* NaYbTe2 (R-3m): r²SCAN volume 30.7 Å³ per atom